1. ScGe2SbS5 (space group P3m1, trigonal): HSE06 calculated VBM–CBM gap 1.06 eV
2. lonsdaleite Ge, +3.6% biaxial (0001) strain at constant perpendicular cell length: PBE calculated VBM–CBM gap 0.00 eV
3. Sn3HfO8 (space group P-42m, tetragonal), pressure: 2 GPa: SCAN calculated VBM–CBM gap 2.50 eV
4. Ti2SnSr3O9 (space group P4/mmm, tetragonal): LAK calculated VBM–CBM gap 2.39 eV
5. double perovskite MoNiBa2O6, pressure: 4.5 GPa: PBE calculated VBM–CBM gap 0.95 eV
6. BiSb3S3Te3 (space group R3m), -3% uniaxial strain along [100]: rVV10 calculated VBM–CBM gap 0.18 eV
7. SnCuAu (space group I4/mmm, tetragonal): PBEsol+D3(BJ) calculated VBM–CBM gap 0.00 eV
8. Hf2Zr3O10 (space group I4/mmm), +1% biaxial strain in the (001) plane: PBE calculated VBM–CBM gap 3.24 eV
9. As2Te3 (space group C2/m, monoclinic), [100] axis strained uniaxially by +1.6%: HSE06@PBE calculated VBM–CBM gap 0.58 eV; vs lab value: unstrained As2Te3 (monoclinic, C2/m): band gap = 1.0 eV (0 K)
10. WHfO5 (space group Pmc21, orthorhombic), same cell size and shape as TiWO5: PBE calculated VBM–CBM gap 3.08 eV
11. Bi2SnTe4 (space group I-4m2, tetragonal), uniaxially strained by +1% along [001], zero transverse strain: HSEsol calculated VBM–CBM gap 0.00 eV
12. AsTaCl8 (space group P2), on the lattice of SbTaCl8: HSE06@PBE calculated VBM–CBM gap 3.55 eV
13. MgKCsSe2 (space group P-4m2, tetragonal), pressure: 1.5 GPa: HSE06@PBE calculated VBM–CBM gap 2.58 eV
14. BiInAsSb (space group R3m): PBE calculated VBM–CBM gap 0.00 eV
15. cubic GeTe (space group Fm-3m): PW91 calculated VBM–CBM gap 0.38 eV; vs lab value: GeTe (R3m): optical gap = 0.8 eV (crystalline, approximate absorption edge, probably Burstein-shifted above the true gap)
16. CuGeO2 (space group P4/nmm), on the lattice of SnGeO2: rev-vdW-DF2 calculated VBM–CBM gap 0.00 eV